Simulation summary

[r²SCAN+D4] C6H8Cl6Cu2N4 in P-1, (001) plane strained biaxially by -2.4%, remaining dimensions unchanged (remark: not the ground state): net magnetic moment μ = 0.1 Bohr magnetons per atom
[rev-vdW-DF2] RuS2 in P-3m1: heat of formation = -0.3 eV per atom; vs measured: RuS2 (Pa-3): formation enthalpy = -47 kcal/mol (298 K)
[r2SCAN meta-GGA] Zn2MgK3Sb3O12 in C2 (remark: doubtful: it includes the strain energy of another functional's geometry): heat of formation = -1.7 eV per atom
[GAM] TlAg2RbSe2 in P-3m1 (remark: doubtful: the gap is so narrow that the bands may be inverted): directionally averaged hole effective mass (harmonic mean) = 0.609 m₀
[PET-OMat-S (machine-learned potential)] Ti6MoSb2 in P-62m: heat of formation = -0.3 eV per atom
[DFT (PBEsol)] In3P2As in I-4m2: bulk elastic modulus = 63 GPa
[r2SCAN meta-GGA] Cu7Hg3 in C2/m, +1.5% uniaxial strain parallel to [001]: distance from mercury to the furthest atom in its first coordination sphere = 2.955 Å, average lateral strain = -0.576 %
[DFT (PBEsol)] SnSc4Te3 in Pm-3m: heat of formation = -1.1 eV per atom
[optB88-vdW] GaAgTi in P63/mmc, (0001) plane strained biaxially by +1.5%, remaining dimensions unchanged: DOS near EF (about ±0.2 eV) = 0.939 states/eV per atom
[DFT-LDA] CrCa2O3I in P4/nmm: volume = 16 A^3/atom
[DFT (PBEsol)] ZnHgMg2Se3S in Cm: directionally averaged hole effective mass (harmonic mean) = 0.307 m₀
[r2SCAN meta-GGA] GeSi5C6 in P-4m2, on the lattice of SnSi5C6: bulk elastic modulus = 176 GPa
[PET-OMat-S (machine-learned potential)] Au2CuGe4 in R-3m (remark: without LO-TO splitting): highest phonon wavenumber at q = 0 (without LO–TO splitting) = 216 cm⁻¹
[r²SCAN+SOC] Ir8Li3MgGe4 in I4/mmm: calculated bandgap = 0.0 eV
[r²SCAN+rVV10] NbZrSe3Te in Pm: smallest first-neighbour distance of tellurium = 2.814 Å, distance from tellurium to the furthest atom in its first coordination sphere = 2.891 Å
[r2SCAN meta-GGA] TaNa2CsSe3O in Cm, P = 2 GPa: volume = 26 A^3/atom